{"compound": "PtPd6Ge4", "space_group": "P3m1", "method": "PET-OMat-S (machine-learned potential)", "E_form [eV/atom]": -0.4}
{"compound": "CaHfPb2O6", "space_group": "F-43m", "method": "LDA", "remark": "doubtful: it includes the strain energy of another functional's geometry", "E_form [eV/atom]": -2.3}
{"compound": "Zr5Hf3C4S2O2", "space_group": "Pm", "method": "PBEsol", "E_form [eV/atom]": -1.6}
{"compound": "C7H4Br2O", "space_group": "P2_1", "method": "LDA", "remark": "doubtful: it includes the strain energy of another functional's geometry", "E_form [eV/atom]": -0.1}
{"compound": "Ta3ZrSi3Ge", "space_group": "Pm", "method": "vdW-DF-cx", "E_form [eV/atom]": -0.5}
{"compound": "GaRhZr4", "space_group": "P4/mcc", "method": "PBEsol", "E_form [eV/atom]": -0.5}
{"compound": "Li4BaSb2", "space_group": "R-3m", "method": "N12", "E_form [eV/atom]": -0.6}
{"compound": "BiInSb2S3Te3", "space_group": "Cm", "system": "Cm order with 67% unlike pairs", "method": "r²SCAN+D3(BJ)", "E_form [eV/atom]": -0.3}
{"compound": "Ru3Ta2", "space_group": "C2/m", "method": "RPA@r²SCAN", "E_form [eV/atom]": -0.2}
{"compound": "V8Ti3HfN4", "space_group": "I4mm", "method": "r2SCAN", "E_form [eV/atom]": -1.0}
{"compound": "Ni3Sb", "space_group": "P6_3/mmc", "method": "HSE06", "E_form [eV/atom]": -0.2, "observed": "Ni3Sb (δ, Pmmn): formation enthalpy = -0.195 eV/atom"}
{"compound": "TiZrSi", "space_group": "I4/mmm", "method": "BLYP", "remark": "doubtful: it includes the strain energy of another functional's geometry", "E_form [eV/atom]": -0.6}
{"compound": "RuSrO3", "space_group": "Imma", "method": "r2SCAN", "E_form [eV/atom]": -2.1}
{"compound": "ordered ZrS0.5Te1.5", "space_group": "P-3m1", "method": "rev-vdW-DF2", "E_form [eV/atom]": -1.1}
{"compound": "GdCsTe2", "space_group": "P6_3/mmc", "method": "MACE-MPA-0 (machine-learned potential)", "E_form [eV/atom]": -1.4}
{"compound": "Si4CSn3", "space_group": "Pmm2", "method": "PBEsol", "E_form [eV/atom]": 0.4}